DFT results

Compound	System	Theory	Remark	¹⁷O NMR quadrupolar coupling parameter C_Q [MHz]
amorphous InGaZnO4	O atom (bonded to 1 In, 1 Ga and 1 Zn; 3.21 Å from the defect) at interstitial H (charge +1; as a hydroxyl; nearest metals Zn at 2.4 Å, In at 2.7 Å, In at 2.9 Å, Zn at 2.9 Å and In at 2.9 Å)	LAK on r2SCAN geometries	such values missed their lab check; a learned potential made the glass; includes a lasting rearrangement of the glass	4.37